| Compound | System | Functional | Largest angle subtended at B by Cl and N [deg] |
|---|---|---|---|
| gaseous BCl3(py)⁻ | doublet, anion of: trichloro(pyridine)boron | ωB97X-D3(BJ) | 112 |